Calculated properties

aqueous [Al(C3H2O4)3]³⁻, octahedral, singlet, ligand bound by 6 carboxyl O; ligand, in any protonation state: malonate / B3LYP-D4/C-PCM with no outer waters / smallest bond length r(Al–O) to a ligand carboxyl group: 1.893 angstrom / max r(Al–O) for bound carboxyl O: 1.898 angstrom